Simulation summary

We ran harmonic transition-state theory on r²SCAN+rVV10//rev-vdW-DF2 on the reaction (CH3)2NNH2* → N(CH3)2* + NH2* on Ru(0001) precovered with 2.0 CH2CHCHCH2 per nm² (1.02 nm² cell) (remark: the same calculation in rev-vdW-DF2 missed its lab check on clean surfaces' barriers; may be too fast, as any rise to the separated fragments isn't counted) and found that its log10 kf(200 °C) in s⁻¹ is 9.9, its log10 kf(300 °C) in s⁻¹ is 10.5 and its log10 kf(400 °C) in s⁻¹ is 10.9.
When the dissociation of adsorbed CHC(O)O into adsorbed CHCO and O on Ir(100) is calculated with harmonic transition-state theory on optB88-vdW//rev-vdW-DF2 (remark: the same calculation in rev-vdW-DF2 missed its lab check on barriers; no saddle was found on the path), the log10 kf(200 °C) in s⁻¹ is 9.0, the log10 kf(300 °C) in s⁻¹ is 10.0, the log10 kf(400 °C) in s⁻¹ is 10.8 and the log10 of the reverse rate coefficient in s⁻¹ per surface site at 300 °C, for unit coverages of the reacting species is 9.8.
When HCHO* dissociation to CH₂* + O* on PF₃/Mo(110) with 3.6 PF₃ species/nm² (slab area 1.12 × 10⁻¹⁴ cm² per cell) is calculated with harmonic transition-state theory on RPBE//rev-vdW-DF2, the log10 kf(200 °C) in s⁻¹ is 9.5, the log10 kf(300 °C) in s⁻¹ is 10.2, the log10 kf(400 °C) in s⁻¹ is 10.7 and the log10 of the reverse rate coefficient in s⁻¹ per surface site at 300 °C, for unit coverages of the reacting species is -6.2.
We ran harmonic transition-state theory on r²SCAN+rVV10//rev-vdW-DF2 on the step in which adsorbed Cu(dmap)2 gives adsorbed Cu(CH₃N(CH₃)CH₂C(CH₃)O)(dmap) and adsorbed H on Al-terminated θ-CuAl₂(001) precovered by 2.7 CH₃CH(CH₂)CH₃ per square nanometre (1.83 nm² cell, dmap: 1-dimethylamino-2-propoxide) (remark: the same calculation in rev-vdW-DF2 missed its lab check on clean surfaces' barriers; the surface itself rearranges; the layer rearranges into a higher form than its reference, and a lower one may exist; the search may have missed a lower arrangement of the layer; may be too fast, as any rise to the separated fragments isn't counted) and found that its log10 kf(200 °C) in s⁻¹ is -2.7, its log10 kf(300 °C) in s⁻¹ is 0.1 and its log10 kf(400 °C) in s⁻¹ is 2.1.
We ran harmonic transition-state theory on r²SCAN+rVV10//rev-vdW-DF2 on the reaction CCHCC* → CCHC* + C* on Si-terminated HfSi(210) (axes b < c < a) (remark: the same calculation in rev-vdW-DF2 missed its lab check on barriers) and found that its log10 kf(200 °C) in s⁻¹ is -0.7, its log10 kf(300 °C) in s⁻¹ is 1.7 and its log10 kf(400 °C) in s⁻¹ is 3.4.
When WF₆(a) → WF₅(a) + F(a) on Si-terminated t-WSi₂(112) predosed to a coverage of 18.5 W atoms/nm² (slab area 1.24 × 10⁻¹⁴ cm² per cell) is calculated with harmonic transition-state theory on r²SCAN+rVV10//rev-vdW-DF2 (remark: the same calculation in rev-vdW-DF2 missed its lab check on clean surfaces' barriers; an adsorbed state may be short-lived; it may split as it lands; the layer is metastable; only an estimate, as no saddle converged; may be too fast, as any rise to the separated fragments isn't counted), the log10 kf(200 °C) in s⁻¹ is 12.2, the log10 kf(300 °C) in s⁻¹ is 12.3 and the log10 kf(400 °C) in s⁻¹ is 12.4.
We ran harmonic transition-state theory on rev-vdW-DF2 on the reaction HfH(cyclo[CCHCHCHCH])(NH)* → Hf(cyclo[CCHCHCHCH])(NH)* + H* on Hf/N-terminated HfN(100) (remark: this method missed its lab check on barriers) and found that its log10 kf(200 °C) in s⁻¹ is -0.2, its log10 kf(300 °C) in s⁻¹ is 2.2, its log10 kf(400 °C) in s⁻¹ is 3.9 and its log10 of the reverse rate coefficient in s⁻¹ per surface site at 300 °C, for unit coverages of the reacting species is 9.8.
When the reaction Rh(PF3)* → Rh* + PF3* on Al/Rh-terminated RhAl(110) precovered with 7.9 P per nm² (slab area 1.01 × 10⁻¹⁴ cm² per cell) is calculated with harmonic transition-state theory on rev-vdW-DF2 (remark: this method missed its lab check on clean surfaces' barriers; the surface itself rearranges; the layer rearranges into a lower form than its reference; the layer has a lower arrangement that the search missed; counts from the reactant's rearranged layer; the top may be too high, as its layer is in a higher form than the reactant's; the search may have missed a lower arrangement of the layer; the barrier may be too low, as DFT didn't follow the whole path), the log10 kf(200 °C) in s⁻¹ is 3.3, the log10 kf(300 °C) in s⁻¹ is 5.1 and the log10 kf(400 °C) in s⁻¹ is 6.4.
When the reaction Mo(N(CH3)2)3* → Mo(N(CH3)2)2* + N(CH3)2* on Si-terminated Mo5Si3(110) is calculated with harmonic transition-state theory on rev-vdW-DF2 (remark: this method missed its lab check on barriers), the log10 kf(200 °C) in s⁻¹ is 11.4, the log10 kf(300 °C) in s⁻¹ is 11.6, the log10 kf(400 °C) in s⁻¹ is 11.7 and the log10 of the reverse rate coefficient in s⁻¹ per surface site at 300 °C, for unit coverages of the reacting species is 0.8.
When the dissociation of adsorbed CH₃C(CH₃)O into adsorbed CH₃C(CH₂)O and H on W(110) is calculated with harmonic transition-state theory on optB88-vdW//rev-vdW-DF2 (remark: the same calculation in rev-vdW-DF2 missed its lab check on barriers), the log10 kf(200 °C) in s⁻¹ is 8.0, the log10 kf(300 °C) in s⁻¹ is 8.8, the log10 kf(400 °C) in s⁻¹ is 9.5, the log10 of the reverse rate coefficient in s⁻¹ per surface site at 300 °C, for unit coverages of the reacting species is 3.1 and the log10 of the fraction of gas-phase collisions with the surface that lead to reaction at 300 °C is 0.0.
We ran harmonic transition-state theory on rev-vdW-DF2 on the reaction MoI4* + H* → MoI3* + HI* on Si-terminated tetragonal MoSi2(112) precovered with 7.3 H per nm² (1.24 nm² cell) (remark: this method missed its lab check on clean surfaces' barriers; the surface itself rearranges; the layer rearranges into a higher form than its reference, and a lower one may exist; it may split as it lands; only an estimate, as no saddle converged; may be too fast, as any rise to the separated fragments isn't counted) and found that its log10 of the forward rate constant in site⁻¹ s⁻¹ at 200 °C and unit coverages is -8.7, its log10 of the forward rate constant in site⁻¹ s⁻¹ at 300 °C and unit coverages is -5.0 and its log10 of the forward rate constant in site⁻¹ s⁻¹ at 400 °C and unit coverages is -2.3.
When TaI₅* → TaI₄* + I* on TaSi₂(101̄2), Si-terminated, 6.5 CH₃ nm⁻² precoverage (slab area 1.53 × 10⁻¹⁴ cm² per cell) is calculated with harmonic transition-state theory on rev-vdW-DF2 (remark: this method missed its lab check on clean surfaces' barriers; the surface itself rearranges; an adsorbed state may be short-lived; may be too fast, as any rise to the separated fragments isn't counted), the log10 kf(200 °C) in s⁻¹ is 9.6, the log10 kf(300 °C) in s⁻¹ is 10.1 and the log10 kf(400 °C) in s⁻¹ is 10.5.